Q: What does PET-OMat-S+D3(BJ) (machine-learned potential) give for Ga₃InSe₃S (P3m1, trigonal)?
A: The shear modulus (VRH average) is 17.86 GPa, the E_VRH is 44.78 GPa, the stiffness matrix element C11 is 85.36 GPa, the stiffness matrix element C12 is 24.37 GPa, the stiffness matrix element C13 is 10.44 GPa and the stiffness matrix element C33 is 37.85 GPa.